Q: What does transition-state theory on HSE06-D3(BJ)//r²SCAN+rVV10 give for the reaction O-H* + MoCl5 → O-MoCl4* + HCl at a full inhibitor layer of butyl(dimethylamino)dimethylsilane (bound by SiMe2(nBu)(NMe2) + H* → SiC6H15* + C2H7N; 2.1 per nm²) on amorphous SiO2 with 4.1 OH per 100 Å² of surface (at a gas pressure of 10 Pa, in a 1.45 nm² simulation cell) (remark: not checked against measurements; from a constrained structure, not a true saddle; one patch of a glass that a learned potential made; the slab has a lower form; with estimated vibrations)?
A: The Arrhenius activation energy of the reaction from the adsorbed state (400 °C) is 1.15 eV, the log10 of the rate constant of the reaction from the adsorbed state in s⁻¹ (400 °C) is 3.6, the log10 of the reverse rate constant in s⁻¹ (400 °C) is 11.2 and the log10 of the reaction probability per collision (400 °C) is -7.9.